Computed values

HSE06@PBE gives rhombohedral Al2 As1 Sb1 [R3m] (biaxially strained by -1.6% in the (0001) plane) a calculated minimum direct band gap of 1.046 eV.